Simulation summary

r2SCAN run on RhSbO4 (110) (space group I41md), thickness t = 11.6 Å finished: calculated band gap E_g = 0.69 eV
HSE06 run on NaBGeO4 (100) (space group I-4), thickness t = 7.2 Å finished: calculated band gap E_g = 4.44 eV
HISS run on SnGeSe2 (space group P21/c), freestanding sheet, 1-layer-thick film finished: calculated band gap E_g = 1.96 eV
r2SCAN run on Mg2Pd3Sn (10-10) (space group P-3m1), thickness t = 3.9 Å finished: calculated band gap E_g = 0.00 eV
HISS run on CdGa2HfO6 (11-20) (space group P-3m1), thickness t = 6.8 Å finished: calculated band gap E_g = 4.13 eV
PBEsol run on Ga3P2As (010) (space group Cc), thickness t = 17.5 Å finished: calculated band gap E_g = 0.89 eV
HSE06+D3(BJ) run on HfVSe3Te (space group Pm) finished: calculated band gap E_g = 0.00 eV
r2SCAN run on La2C2O, film, in (010) orientation,, approximately 9 Å thick, indexed in the unit cell of the ordered structure finished: calculated band gap E_g = 0.00 eV
HSE06 run on HfZr2C3 (space group P-3m1), (10-10) surface, 5.7 Å film finished: calculated band gap E_g = 0.00 eV
r2SCAN run on KNaLiNiO2 (space group I-4m2) finished: calculated band gap E_g = 0.00 eV
HISS run on InAlS3 (space group Cmc21), freestanding sheet, 1-layer-thick film finished: calculated band gap E_g = 3.82 eV
LDA run on Li3NbO4 (space group Pmn21) finished: calculated band gap E_g = 5.35 eV
HSE06 run on RbNbCl6 (11-20) (space group R-3m), thickness t = 14.4 Å finished: calculated band gap E_g = 3.25 eV
rMS-RPBEl run on MgZn3Se3Te (11-20) (space group R3m), thickness t = 10.3 Å finished: calculated band gap E_g = 2.05 eV
r2SCAN run on MgPbS2 (space group C2/m) finished: calculated band gap E_g = 1.48 eV
PBEsol run on La4BiAsPTe (space group P2/m) finished: calculated band gap E_g = 0.00 eV